Simulation summary

| Formula | Symmetry | Method | Mean atomic volume [A^3/atom] |
|---|---|---|---|
| Nb3WAl2 intermetallic | P4/mmm, #123 | GGA-PBEsol | 16.4 |